DFT results

GGA-PBE run on MnFeB8 (manganese iron boride) [C2/m] finished: theoretical density = 4.458 g/cm³, average nearest-neighbor distance = 1.770 Å, unit-cell parameter a = 7.026 Å, length of lattice vector b = 3.012 Å, cell length c = 7.026 Å, β angle of the conventional unit cell = 98.69 deg
GGA-PBE run on GdNi2B2C [I4/mmm] finished: theoretical density = 7.725 g/cm³, average nearest-neighbor distance = 1.868 Å, unit-cell parameter a = 3.593 Å, cell length c = 10.27 Å, Gd-site bond length averaged over the 4 nearest neighbours = 2.541 Å; vs lab value: a = 3.588, c = 10.392 Å (298 K)
rev-vdW-DF2 run on Sn4PtS10 (tin platinum sulfide) [P-3m1] finished: theoretical density = 4.982 g/cm³, average nearest-neighbor distance = 2.555 Å, unit-cell parameter a = 3.663 Å, cell length c = 28.41 Å, S-site bond length averaged over the 3 nearest neighbours = 2.555 Å
GGA-PBEsol run on rock-salt YSe, -3% (001) biaxial strain finished: theoretical density = 6.415 g/cm³, average nearest-neighbor distance = 2.757 Å, shortest Y–X distance (X in the first shell) = 2.757 Å, maximum first-shell bond length around yttrium = 2.859 Å, perpendicular strain ε_⊥ along the (001) normal = 0.588 %
GGA-PBEsol run on CdMg3SeTe3 [Pmm2] finished: theoretical density = 4.223 g/cm³, average nearest-neighbor distance = 2.689 Å, unit-cell parameter a = 4.488 Å, length of lattice vector b = 8.995 Å, cell length c = 6.304 Å, Mg-site bond length averaged over the 4 nearest neighbours = 2.747 Å
PBE+D3(BJ) run on TaMoS3Se [P3m1] finished: theoretical density = 6.720 g/cm³, average nearest-neighbor distance = 2.454 Å, unit-cell parameter a = 3.259 Å, cell length c = 12.14 Å, Mo-site bond length averaged over the 6 nearest neighbours = 2.472 Å
GGA-PBE run on TiCrSe2 [P-3m1] finished: theoretical density = 5.884 g/cm³, average nearest-neighbor distance = 2.630 Å, cell length c = 6.229 Å, Se-site bond length averaged over the 6 nearest neighbours = 2.631 Å
PBE+D3(BJ) run on NbSnSe4 [P-3m1] finished: theoretical density = 6.309 g/cm³, average nearest-neighbor distance = 2.659 Å, unit-cell parameter a = 3.647 Å, cell length c = 12.05 Å, Nb-site bond length averaged over the 6 nearest neighbours = 2.636 Å
r²SCAN run on HfZrSi2O8 [P2] finished: theoretical density = 5.652 g/cm³, average nearest-neighbor distance = 1.808 Å, unit-cell parameter a = 5.268 Å, length of lattice vector b = 5.332 Å, cell length c = 5.346 Å, β angle of the conventional unit cell = 117.4 deg
GGA-PBEsol run on Ta2V3MoC6 (tantalum vanadium molybdenum carbide) [P3m1] finished: theoretical density = 9.687 g/cm³, average nearest-neighbor distance = 2.117 Å, unit-cell parameter a = 3.034 Å, cell length c = 14.68 Å, V-site bond length averaged over the 6 nearest neighbours = 2.100 Å
rev-vdW-DF2 run on BaGeF2I2 [R-3m] finished: theoretical density = 4.942 g/cm³, average nearest-neighbor distance = 2.892 Å, unit-cell parameter a = 4.171 Å, cell length c = 33.56 Å, Ba-site bond length averaged over the 6 nearest neighbours = 3.339 Å
PBE+D3(BJ) run on AlBAs2 [P-6m2] finished: theoretical density = 3.655 g/cm³, average nearest-neighbor distance = 2.193 Å, unit-cell parameter a = 3.799 Å, As-site bond length averaged over the 3 nearest neighbours = 2.193 Å
PBE+D3(BJ) run on t-Se finished: theoretical density = 5.373 g/cm³, average nearest-neighbor distance = 2.444 Å, unit-cell parameter a = 4.059 Å, cell length c = 5.131 Å, min. NN distance for Se = 2.444 Å; vs lab value: density = 4.79 g/cm³ (α, blue, hexagonal, 293 K), a = 4.35, c = 4.96 Å (A8)
r²SCAN run on In3AlAs4 (indium aluminum arsenide) [Amm2] finished: theoretical density = 5.165 g/cm³, average nearest-neighbor distance = 2.550 Å
GGA-PBEsol run on HfZr2N3 (hafnium zirconium nitride) [C2/m], C2/m configuration finished: theoretical density = 9.572 g/cm³, average nearest-neighbor distance = 2.245 Å, unit-cell parameter a = 5.549 Å, length of lattice vector b = 9.616 Å, cell length c = 5.556 Å, β angle of the conventional unit cell = 109.4 deg
rev-vdW-DF2 run on HfPtSe4 (hafnium platinum selenide) [P2_1/m] finished: theoretical density = 8.064 g/cm³, average nearest-neighbor distance = 2.577 Å, unit-cell parameter a = 7.642 Å, length of lattice vector b = 3.735 Å, cell length c = 9.953 Å, β angle of the conventional unit cell = 91.49 deg
GGA-PBEsol run on intermetallic ZnGaAl [R-3m] finished: theoretical density = 5.080 g/cm³, average nearest-neighbor distance = 2.568 Å, unit-cell parameter a = 4.216 Å, cell length c = 20.65 Å, Zn-site bond length averaged over the 8 nearest neighbours = 2.582 Å
PBE+D3(BJ) run on Ga2NP [P-6m2] finished: theoretical density = 4.599 g/cm³, average nearest-neighbor distance = 2.123 Å, unit-cell parameter a = 3.677 Å, Ga-site bond length averaged over the 3 nearest neighbours = 2.123 Å
GGA-PBEsol run on luzonite-type InGa3As4, -2.4% (001) biaxial strain finished: theoretical density = 5.543 g/cm³, average nearest-neighbor distance = 2.461 Å, shortest As–X distance (X in the first shell) = 2.445 Å, maximum first-shell bond length around arsenic = 2.573 Å, perpendicular strain ε_⊥ along the (001) normal = 2.266 %
GGA-PBE run on BaCaSn2O6 (barium calcium tin oxide) [P4/mmm] finished: theoretical density = 6.057 g/cm³, average nearest-neighbor distance = 2.217 Å, unit-cell parameter a = 4.123 Å, cell length c = 8.238 Å, Ca-site bond length averaged over the 12 nearest neighbours = 2.872 Å
GGA-PBEsol run on Y5AlAs6 (yttrium aluminum arsenide) [P-6m2] finished: theoretical density = 4.503 g/cm³, average nearest-neighbor distance = 2.758 Å, unit-cell parameter a = 4.819 Å, cell length c = 16.89 Å, As-site bond length averaged over the 5 nearest neighbours = 2.795 Å
GGA-PBEsol run on BeZnSeTe [R3m] finished: theoretical density = 5.206 g/cm³, average nearest-neighbor distance = 2.399 Å, unit-cell parameter a = 3.974 Å, cell length c = 19.66 Å, Be-site bond length averaged over the 4 nearest neighbours = 2.386 Å
PBE+D3(BJ) run on WReS2Se2 [Pm] finished: theoretical density = 8.814 g/cm³, average nearest-neighbor distance = 2.437 Å, unit-cell parameter a = 5.617 Å, length of lattice vector b = 3.153 Å, cell length c = 12.60 Å, β angle of the conventional unit cell = 91.20 deg
GGA-PBEsol run on TaTi3Zn2Si2 [Cmme] finished: theoretical density = 7.282 g/cm³, average nearest-neighbor distance = 2.711 Å, unit-cell parameter a = 7.748 Å, length of lattice vector b = 10.98 Å, cell length c = 5.483 Å
GGA-PBE run on InVO2S2 [Cmmm] finished: theoretical density = 4.637 g/cm³, average nearest-neighbor distance = 2.082 Å, unit-cell parameter a = 6.578 Å, length of lattice vector b = 8.801 Å, cell length c = 3.240 Å, V-site bond length averaged over the 2 nearest neighbours = 1.879 Å
GGA-PBE run on intermetallic LiZrNbAg [Pmm2] finished: theoretical density = 6.781 g/cm³, average nearest-neighbor distance = 2.693 Å, unit-cell parameter a = 2.772 Å, length of lattice vector b = 4.458 Å, cell length c = 11.85 Å, Ag-site bond length averaged over the 11 nearest neighbours = 2.932 Å
GGA-PBE run on Ge2ZrTiO6 [Pmm2] finished: theoretical density = 4.539 g/cm³, average nearest-neighbor distance = 1.960 Å, unit-cell parameter a = 3.887 Å, length of lattice vector b = 7.705 Å, cell length c = 4.646 Å, Ge-site bond length averaged over the 4 nearest neighbours = 2.251 Å
rVV10 run on AlB2N2Sb [Cm] finished: theoretical density = 3.384 g/cm³, average nearest-neighbor distance = 1.666 Å, unit-cell parameter a = 5.585 Å, length of lattice vector b = 7.739 Å, cell length c = 5.051 Å, β angle of the conventional unit cell = 116.9 deg
PBE+D3(BJ) run on As2S3 [C2/m] finished: theoretical density = 4.008 g/cm³, average nearest-neighbor distance = 2.390 Å, unit-cell parameter a = 12.82 Å, length of lattice vector b = 3.576 Å, cell length c = 8.944 Å, β angle of the conventional unit cell = 95.98 deg; vs lab value: As2S3 (auripigment (orpiment), P21/c): density = 3.49 g/cm³
GGA-PBEsol run on Cs2AgAlCl6 (cesium silver aluminum chloride) [Fm-3m] finished: theoretical density = 3.957 g/cm³, average nearest-neighbor distance = 2.627 Å, unit-cell parameter a = 10.10 Å, Al-site bond length averaged over the 6 nearest neighbours = 2.346 Å
GGA-PBEsol run on Cd2InSbO2 [I4/mmm] finished: theoretical density = 7.411 g/cm³, average nearest-neighbor distance = 2.380 Å, unit-cell parameter a = 4.340 Å, cell length c = 11.74 Å, Sb-site bond length averaged over the 4 nearest neighbours = 3.069 Å
DFT-LDA run on vacancy-ordered double perovskite K2PtBr6, -1.5% (001) biaxial strain finished: theoretical density = 5.083 g/cm³, average nearest-neighbor distance = 2.679 Å, shortest Br–X distance (X in the first shell) = 2.449 Å, maximum first-shell bond length around bromine = 2.454 Å, perpendicular strain ε_⊥ along the (001) normal = 1.703 %; vs lab value: unstrained K2PtBr6 (Fm-3m): density = 4.66 g/cm³ (297 K)